Formula  Case  Theory  Remark  Result
a-In0.09Ge0.38Se0.53  -  r²SCAN+rVV10  a learned potential made the glass; this method failed its lab check; its conductivities tend to be low  Allen–Feldman thermal conductivity κAF at T = 100 K 0.181 W/(m·K); Allen–Feldman thermal conductivity κAF at T = 150 K 0.195 W/(m·K); Allen–Feldman thermal conductivity κAF at T = 200 K 0.201 W/(m·K); Allen–Feldman thermal conductivity κAF at T = 250 K 0.204 W/(m·K); Allen–Feldman thermal conductivity κAF at T = 400 K 0.207 W/(m·K); Allen–Feldman thermal conductivity κAF at T = 500 K 0.208 W/(m·K)
amorphous Si89Zr11 oxide  -  r2SCAN  a learned potential made the glass  εs 4.716
amorphous zirconium aluminum strontium lanthanum oxynitride (Al/(Zr+Al+Sr+La) = 0.17, Sr/(Zr+Al+Sr+La) = 0.14, La/(Zr+Al+Sr+La) = 0.05, N/(N+O) = 0.38)  -  r²SCAN+rVV10  a learned potential made the glass  harmonic specific heat at 500 K 0.525 J/(g K); harmonic specific heat at 600 K 0.543 J/(g K)
a-Al0.47Hf0.36La0.17O1.68  -  r²SCAN+rVV10  a learned potential made the glass; this method failed its lab check; its conductivities tend to be low  harmonic Allen-Feldman heat conductivity at room temperature 0.803 W/(m·K); Dth at room temperature 0.343 mm²/s
amorphous Zr73Si27 oxide  -  r²SCAN+rVV10  a learned potential made the glass  minimum thermal conductivity at room temperature (Cahill-Pohl model) 1.1 W/(m·K); glass-limit thermal conductivity from Cahill's formula for T ≫ ΘD 1.3 W/(m·K); P-wave velocity VP 6.04 km s⁻¹; shear wave speed 3.17 km s⁻¹
amorphous Si92Zr8 oxide  -  r²SCAN+rVV10  a learned potential made the glass  harmonic specific heat at 500 K 0.904 J/(g K); harmonic specific heat at 600 K 0.964 J/(g K)
a-Si0.87P0.13O2.06  -  r²SCAN+rVV10  a learned potential made the glass; the cells have voids; this method failed its lab check; its conductivities tend to be low  Allen–Feldman thermal conductivity κAF at T = 100 K 0.426 W/(m·K); Allen–Feldman thermal conductivity κAF at T = 150 K 0.592 W/(m·K); Allen–Feldman thermal conductivity κAF at T = 200 K 0.708 W/(m·K); Allen–Feldman thermal conductivity κAF at T = 250 K 0.794 W/(m·K); Allen–Feldman thermal conductivity κAF at T = 400 K 0.948 W/(m·K); Allen–Feldman thermal conductivity κAF at T = 500 K 1.00 W/(m·K)
a-Te–O (33.3 at.% Te and 66.7 at.% O)  antimony-for-tellurium substitution, mean over sites  HSE06  this method failed its lab check; a learned potential made the glass  (0/+) thermodynamic transition level above the valence band edge 2.28 eV; (0/+) thermodynamic transition level below the conduction band edge 1.64 eV; (-/0) thermodynamic transition level above the valence band edge 0.91 eV; (-/0) thermodynamic transition level below the conduction band edge 3.01 eV; (-/+) thermodynamic transition level above the valence band edge 1.59 eV; (-/+) thermodynamic transition level below the conduction band edge 2.33 eV